Simulation summary

Q: What does rev-vdW-DF2 give for the reaction CHCCCC* → CHCCC* + C* on Al/Ru-terminated RuAl(110)?
A: The d(C–C) at the saddle point for the bond being cleaved is 1.96 Å, the magnitude of the TS imaginary frequency with the slab atoms held fixed is 446 cm^-1, the net adsorbate charge at the transition state from Bader analysis is -2.40 e and the zero-point energy correction to the forward activation energy is -0.05 eV.

Q: What does PBE0-D3(BJ)/SMD//B3LYP-D4 give for the aqueous cleavage of the B-O bond of BF2-OSi(OH)3 (a cluster model of borosilicate glass) by HF with HCl (1 M pre-complexed etchant, +3 explicit H2O, associative route) (remark: this method missed its lab check; the change with temperature is unreliable; rough, as its top isn't a saddle)?
A: The log10(k_Eyring/s⁻¹) per bond at 80 °C with 1 mol/L pre-associated etchant is 2.9.

Task: estimate the r²SCAN + Landauer transport result for Mn at the Σ3 (112)[1-10] symmetric tilt grain boundary in fcc Cu (substituting for Cu, 6.39 solute atoms per nm²) (remark: this method missed its lab check on pure metals' clean boundaries; what a magnetic solute adds depends strongly on the functional; may not be converged).
Answer: solute-induced increase in specific grain boundary resistance 0.145 fΩ m², ASR (area-specific resistance) 0.250 fΩ m², mean electron reflectivity 22.0 % and ballistic Landauer conductance per unit area 0.8793 ×10¹⁵ S/m²

Task: estimate the rev-vdW-DF2 on r²SCAN+rVV10 geometries result for one Ne atom in GeS2 with an amorphous structure (energetically preferred site in one glass model, centered 3.22 Å from the nearest atom of the unperturbed network, closest approach Ne–S at 3.23 Å) (remark: not checked against measurements; a learned potential made the glass; a lower site may be missing).
Answer: dissolution energy (referenced to the free gas, negative if favorable) -0.09 eV

Q: What does r²SCAN-D4//ωB97X-D3(BJ) give for the gas-phase protolysis RuH(O)F3 + H2 → RuH2(O)F2 + HF (remark: the same calculation in ωB97M-V missed its lab check on transition metals' reaction enthalpies; a species has a lower, rearranged form)?
A: The molar reaction enthalpy ΔrH at T = 298 K is -19.4 kJ/mol.

Task: estimate the r²SCAN result for the nickel interstitial in ZB InP (lowest-energy structure on the migration pathway) (remark: this method missed its lab check).
Answer: minimum principal component of the elastic dipole tensor for q = 0 (positive = expansive) 0.0 eV, intermediate principal elastic dipole component, charge 0 (sign convention: positive = expansive) 0.0 eV and largest eigenvalue of the defect force-dipole tensor at charge 0 (positive when the defect expands the lattice) 4.8 eV

Task: estimate the harmonic transition-state theory on RPBE//rev-vdW-DF2 result for CH2NC(ads) → CH2(ads) + CN(ads) on Mo5Si3(110) with Si termination.
Answer: log₁₀ of the forward rate constant kf (s⁻¹) at 200 °C -2.2, log₁₀ of the forward rate constant kf (s⁻¹) at 300 °C 0.3, log₁₀ of the forward rate constant kf (s⁻¹) at 400 °C 2.1 and common logarithm of the rate constant of the back reaction in s⁻¹ per site, at 300 °C and unit coverages -2.4

Q: What does rev-vdW-DF2 give for the band of the bend of OH bonded to Mg and Si (one mode per cell) at the reacting site after the step O-SiMe3* + MgCp2 → O-Mg(C5H5)* + Si(C5H5)Me3 (earlier: SiMe3(NMe2) binds at O-H and loses NMe2 as HNMe2) on α-cristobalite SiO2(101) with 4.9 single silanols per nm² (1.6 nm² cell) (remark: such values missed their lab check in r2SCAN+rVV10; the product may have lower forms)?
A: The wave number (harmonic) is 976 cm^-1.

Q: What does harmonic transition-state theory on optB88-vdW//rev-vdW-DF2 give for the reaction Al(N(CH3)2)3* → Al(N(CH3)2)2* + N(CH3)2* on Al-terminated D023-ZrAl3(110) (remark: the same calculation in rev-vdW-DF2 missed its lab check on barriers)?
A: The log₁₀ of the forward rate constant kf (s⁻¹) at 200 °C is 5.9, the log₁₀ of the forward rate constant kf (s⁻¹) at 300 °C is 7.0, the log₁₀ of the forward rate constant kf (s⁻¹) at 400 °C is 7.8, the common logarithm of the rate constant of the back reaction in s⁻¹ per site, at 300 °C and unit coverages is 1.1 and the log10 of the reactive sticking coefficient at 300 °C is 0.0.

Q: What does r²SCAN+rVV10 give for an otherwise bare anatase TiO2(001) slab carrying 10.9 adsorbed HBr per nm² (in-plane supercell area: 1.28 nm2) (remark: a lower structure may exist; a rebuilt layer, which a real surface needn't reach; from a provisional projection; the starting surface has a lower form)?
A: The mean pre-modification ICOHP of the unbroken back bonds to O for a lifted surface Ti atom that binds 3 added Br is -4.18 eV and the ⟨ICOHP⟩ of intact Ti–O back bonds after modification (lifted surface Ti carrying 3 added Br) is -7.16 eV.

Task: estimate the PBEsol on HSE06 geometries result for cobalt at the indium position in bixbyite In2O3 (charge -1, spin 3/2, on the In site with 6 O at a mean 2.19 Å, about C2 symmetry, nucleus: O with 1 Co at 2.09 Å and 3 In at 2.16 to 2.19 Å, 2.09 Å from the atom with the most spin, mean of 2 alike).
Answer: ¹⁷O isotropic hyperfine coupling constant -14.7 MHz, axial component of the ¹⁷O hyperfine tensor, (A∥ − A_iso)/2 -2.76 MHz, ¹⁷O CQ 1.33 MHz and site spin magnetisation (Voronoi-cell integration) 0.069 electrons

Q: What does r²SCAN+rVV10//rev-vdW-DF2 give for the reaction N2H4* → 2 NH2* on Mo(110) precovered with 1.1 PhMe per nm² (periodic surface cell of 1.75 square nanometres) (remark: the same calculation in rev-vdW-DF2 missed its lab check on clean surfaces' barriers; any barrier to entering the layer is left out)?
A: The TS energy vs. gas-phase reactant is -1.27 eV.

Q: What does ωB97M-V//ωB97X-D3(BJ) give for the gas-phase dissociative ionization e⁻ + MnCp(CO)2(CNMe) → Mn(CO)2(CNMe) + Cp⁺ + 2 e⁻ (CNMe: methyl isocyanide) (remark: the double hybrid and the other functionals disagree)?
A: The 0 K thermochemical threshold energy is 12.70 eV.

Task: estimate the DD-PBE0 on HSE06 geometries result for a gold substitutional in cubic diamond (C) (charge -2, spin 1/2, about Cs symmetry, nucleus: C with 4 C at 1.52 to 1.55 Å, 2.32 Å from the atom with the most spin).
Answer: ¹³C Fermi contact term a 28.4 MHz, dipolar part of the ¹³C hyperfine interaction, (A∥ − A_iso)/2 2.62 MHz and site spin magnetisation (Voronoi-cell integration) 0.023 electrons

Task: estimate the r²SCAN-D4//ωB97X-D3(BJ) result for gaseous CoCp(C4H6) (name: (butadiene)(cyclopentadienyl)cobalt) (remark: not checked against measurements; the double hybrid and the other functionals disagree).
Answer: VIE 6.79 eV and first adiabatic ionization energy 6.47 eV

Task: estimate the r²SCAN+rVV10 result for Ta_3 cluster supported on a MoSe2 monolayer (energetically preferred 3D or upright adsorption geometry).
Answer: shortest Ta-Ta internuclear distance in the cluster 2.53 Å, shortest interatomic distance to Se in the surface 2.43 Å, Σq_Bader over the cluster atoms 1.48 e, net spin magnetization of the cluster by Hirshfeld partitioning 1.0 Bohr magnetons and metal–support adhesion energy of the whole cluster, with the free cluster held in its adsorbed shape (positive if bound) 3.67 eV

Task: estimate the r²SCAN result for Hf migration by the vacancy mechanism in TiB2 (P6/mmm) (on Ti's site, paired with a vacancy of Ti).
Answer: Bader atomic charge of hafnium in the transition-state configuration 1.70 e, transition-state hafnium magnetic moment 0 Bohr magnetons, transition-state relaxation volume 7.7 Å3, shortest Hf–B separation in the transition-state geometry 2.17 Å and shortest Hf–Ti separation in the transition-state geometry 2.71 Å

Task: estimate the transition-state theory on rev-vdW-DF2//r²SCAN+rVV10 result for the reaction Ga(CH3)3(g) → Ga(CH3)2* + CH3* (dissociative adsorption; Ga(CH3)2 goes to the N atom and CH3 to the In atom) at two bonded surface atoms (bare In and bare N) on clean (11-20) surface of InN (1.40 nm² simulation cell) (remark: r2SCAN+rVV10 missed its lab check on barriers; a barrierless path may exist).
Answer: common logarithm of the rate constant in s⁻¹ for the adsorbed reactant to cross the barrier at 400 °C 12.1 and common logarithm of the rate constant in s⁻¹ for the adsorbed reactant to cross the barrier at 550 °C 12.3

Q: What does optB88-vdW//rev-vdW-DF2 give for the reaction Ru(PhEt)(chd)* → Ru(cyclo[C(CHCH3)CHCHCHCHCH])(chd)* + H* on Ru(0001) precovered with 7.5 CO per nm² (1.59 nm² cell, PhEt: ethylbenzene, chd: 1,3-cyclohexadiene) (remark: the same calculation in rev-vdW-DF2 missed its lab check on clean surfaces' barriers; the barrier may be too high, as the path starts above the reactants' lowest state)?
A: The barrier height from the adsorbed reactant to the transition state is 0.71 eV and the transition-state energy relative to that on the clean surface, both referenced to the gas phase is 0.38 eV.

Task: estimate the r²SCAN with HSE06 band edges result for ruthenium at the silicon position in O4SiZr (I4_1/amd) (best-case growth conditions for incorporation, μ_Ru = -1.39 eV and μ_Si = -7.11 eV with the elemental standard states as zero) (remark: an unsure finite-size correction; not checked against measurements).
Answer: ΔEf(q = +4) with the Fermi energy at the VBM -1.41 eV and ΔEf(q = -4) with the Fermi energy at the VBM 23.25 eV

Q: What does HISS give for Ga interstitial near the amorphous Al2O3/amorphous InGa3Zn2O8 interface (1.8 Å into the amorphous InGa3Zn2O8 from interface 1, bonded to 4 O at charge +3, bonded to 3 O + 1 Zn at charge +1, Fermi level at the VBM of amorphous InGa3Zn2O8, against α-Ga) (remark: one site in one model; includes a wider rearrangement of the stack; not converged with the cell's size; a hybrid's energy for a metal is a doubtful reference; not checked against measurements)?
A: The formation energy, charge state +1 is -3.33 eV.

Task: estimate the RPBE result for Ru at the Mo/TiN coincidence phase boundary, (110) plane of Mo against the N-terminated (111) plane of TiN (solute coverage 1 atom per 0.98 nm², 14:13 coincidence cell, 0.8° rotation, TiN strained 0.2% and -2.7%) (remark: not checked against measurements; an idealized interface, with no sites tried inside the TiN).
Answer: energy change on moving the solute from a substitutional site in bulk Mo to the most stable segregation site -0.57 eV

Task: estimate the DD-PBE0 on HSE06 geometries result for a gallium interstitial paired with magnesium at the gallium position in β-Ga2O3 (C2/m) (charge +1, spin 1/2, on the Ga site with 6 O at a mean 2.00 Å, about C1 symmetry, nucleus: O with 2 Ga at 1.82 Å and 1 Mg at 2.05 Å, 2.92 Å from the atom with the most spin) (remark: this charge is never the stable one).
Answer: ¹⁷O isotropic hyperfine coupling constant -79.1 MHz, axial component of the ¹⁷O hyperfine tensor, (A∥ − A_iso)/2 -14.5 MHz, ¹⁷O CQ 4.84 MHz and site spin magnetisation (Voronoi-cell integration) 0.092 electrons

Q: What does HSE06 ΔSCF give for an Al atom (bonded to 4 O at 1.75 to 1.77 Å; 2.2 Å from the defect's centre; 3.2 Å into the amorphous Al2O3 from the interface) at an O vacancy (charge +2; 1.1 Å into the amorphous Al2O3 from the interface) in a stack of ZrO2 on Al2O3 (both amorphous) (remark: atoms' shifts narrowly missed their lab check; one small model of the interface; the frozen core made Al's shifts 12% off in test molecules)?
A: The EB − ⟨EB⟩ for Al 2p (average taken inside the amorphous Al2O3 without the defect) is 0.89 eV.

Task: estimate the PBEsol on HSE06 geometries result for phosphorus at the silicon position paired with beryllium at the silicon position in 4H-CSi (P6_3mc) (4H polytype, charge 0, spin 1/2, on the hexagonal site of Si and the quasi-cubic site of Si, about C1 symmetry, nucleus: C with 4 Si at 1.89 to 1.90 Å, 2.96 Å from the atom with the most spin).
Answer: ¹³C Fermi contact term a 8.23 MHz, dipolar part of the ¹³C hyperfine interaction, (A∥ − A_iso)/2 7.21 MHz and site spin magnetisation (Voronoi-cell integration) 0.065 electrons

Task: estimate the PBEsol result for ZB AlN containing 8.33% indium and 8.33% lanthanum (cation basis) (stress-free, Al40In4La4N48 SQS supercell, one configuration) (remark: not checked against measurements).
Answer: energy relative to the wurtzite phase 43.3 meV per formula unit

Q: What does r²SCAN ΔSCF give for a Zn atom (neighbours O at 1.94, 2.04, 2.11 and 2.43 Å; H at 1.75 Å; nearest metal In at 3.07 Å; 1.75 Å from the defect) at an O vacancy with one H 3.4 Å away (charge -1; as H on metal; the missing O was bonded to 3 In and 1 Zn; the metals nearest to the vacant site are In at 1.7 Å, In at 2.0 Å, In at 2.4 Å, In at 2.5 Å and Zn at 3.7 Å) in amorphous InZnO_x (In/Zn = 5/1) (remark: not checked against measurements; a learned potential made the glass; the structure isn't a minimum in HSE06; it may ionize in a larger cell; metals trap two of the electrons, and in HSE06 such forms are almost never as stable as charge +1; without the cell's charged background, about 0.2 eV higher per unit of positive charge)?
A: The Zn 2p BE shift vs. mean Zn BE of the defect-free film is 0.51 eV.

Task: estimate the r²SCAN on HSE06 geometries result for carbon at the nitrogen position paired with carbon at the nitrogen position in sinoite (N2OSi2) (charge 0, spin 1, about C1 symmetry, nucleus: N with 3 Si at 1.72 to 1.73 Å, 2.83 Å from the atom with the most spin).
Answer: quadrupolar coupling constant CQ for nitrogen-14 -2.03 MHz and site spin magnetisation (Voronoi-cell integration) 0.035 electrons

Task: estimate the HSE06 on r²SCAN geometries result for an O atom (bonded to 2 Ga and 1 Zn; 3.90 Å from the defect) at an O vacancy (charge 0; the missing O was bonded to 2 In, 1 Ga and 1 Zn; nearest metals Zn at 1.7 Å, In at 2.1 Å, In at 2.1 Å, Ga at 2.5 Å and In at 3.3 Å) in amorphous indium gallium zinc oxide with an atomic ratio of In:Ga:Zn = 1:2:1 (remark: such values missed their lab check; a learned potential made the glass).
Answer: ¹⁷O quadrupolar coupling constant C_Q 5.24 MHz

Q: What does r²SCAN give for V_O–H complex near the a-HfO2/a-SiO2 interface, model 2 (z = 0.3 Å into amorphous HfO2, with z = 0 at interface 1) (remark: one site in one model; the glass itself may hold the carrier; the same calculation in HSE06 missed its lab check)?
A: The defect level (+1/-1) above EV of a-HfO2 is 3.58 eV.

Q: What does HSE06 give for a Ga vacancy with added 3 H near the interface of pseudomorphic Al0.25Ga0.75N on GaN(0001) (4.2 Å into the Al0.25Ga0.75N from interface 1, the Ga face, (0001), of GaN against Al0.25Ga0.75N) (remark: one site in one model)?
A: The net spin moment of the cell at charge +1 is 1 Bohr magnetons and the largest local magnetic moment by Hirshfeld analysis, on N, charge state +1 is 0.72 Bohr magnetons.

Task: estimate the r²SCAN on r²SCAN+rVV10 geometries result for a Br atom (in Br3Si; bonded to Si) of reacted SiBr4 (split into Br3Si (on Ti) and Br (on Ti)) on bare TiN(100) surface (areal coverage of 0.86 per square nanometer) (remark: other products may be lower).
Answer: Br Bader charge (ground state) -0.66 e